formula; symmetry; case; observed; functional; result
ZnMg₂O₃(100) surface; C2/m, #12; t_film = 6.4 Å; -; HSE06@PBE; calculated bandgap 3.99 eV
CdZnHg₂Te₄; I-42m, #121; -; -; revPBE+D3(BJ); V/N 32.9 A^3/atom
Hg₂K(110) surface; Imma, #74; t_film = 8.6 Å; -; PET-MAD-S 1.6 (machine-learned potential); γ_surf 0.32 J/m²
TiHf₃C₂N₂; R3m, #160; neutral Vac_Hf (site 1 of 3), 32-atom cell, chemical potentials of the pure elements; -; DFT (PBEsol); formation energy E_f 6.25 eV
Al₂GaInN₄; Pm, #6; -; -; DFT (PBE); V/N 12.2 A^3/atom
PbCdSeTe; R3m; neutral Pb vacancy, under +3% of biaxial strain in the (0001) plane (on the ordered crystal's own axes), 28-atom cell, from the pure elements; -; DFT (PBEsol); formation energy E_f 1.73 eV
dicesium trisulfide (Cs₂S₃); Cmc2₁, #36; (100) surface, t_film = 11.4 Å; -; HSE06@PBE; calculated bandgap 2.50 eV
NiCo₂Si₆; P-3m1, #164; In_Si (next to 1 Co and 3 Ni), 1/24 substitution; -; SevenNet-0 (machine-learned potential); substitution energy 0.93 eV
stishovite (silica); -; (110) surface, t_film = 11.9 Å; SiO2 (amorphous): ionisation energy = 9.4 eV; HSE06@PBE; VBM depth below vacuum 9.35 eV
tantalum disulfide (TaS₂); R-3m, #166; nanosheet, 3L; -; DFT-LDA; calculated bandgap 0.00 eV
NiCoSi₄; P4/mmm, #123; neutral Vac_Co, simulation box of 24 atoms; -; DFT (PBE); DOS near E_F (about ±0.4 eV) 0.244 states/eV per atom
Zn₃Hg₃Te₂SSe₃; P31m, #157; -; -; PET-OMAD-S+D3(BJ) (machine-learned potential); "S-wave velocity of the polycrystalline material 1.532 km s⁻¹; Debye temperature Θ_D from the average sound velocity 174.1 K"
Ni₂RuSi₆; Immm, #71; -; -; DFT (PBEsol); DOS near E_F (about ±0.2 eV) 0.239 states/eV per atom
bismuth oxyselenide (Bi₂O₂Se); I4/mmm, #139; (101) surface, t_film = 11.0 Å; -; DFT-LDA; "mean nearest-neighbour distance 2.344 Å; z_max − z_min of the slab's atomic positions 9.547 Å; shortest nearest-neighbor distance 2.149 Å"
Al₂Ga₃As₄Sb; Cm, #8; neutral Sb_Ga (site 1 of 3), simulation box of 30 atoms; -; DFT (PBE); calculated E_LUMO − E_HOMO 0.000 eV
europium telluride (EuTe); Fm-3m, #225; (001) surface, t_film = 9.6 Å; -; DFT (PBEsol); largest on-site spin moment 6.631 μ_B